Computed values

CsTmHgS3 (space group Cmcm) by r2SCAN+rVV10 => formation energy -1.53 eV per atom
K$_{2}$Sn$_{2}$O$_{3}$ (space group I2$_{1}$3) by derived from AMSET without the carriers' screening of phonons (r2SCAN's bands fitted to HSE06's, with spin-orbit coupling), and from the phonons' Boltzmann equation (r2SCAN+rVV10) => peak n-type ZT at 900 K with the lattice thermal conductivity scaled from 300 K 0.912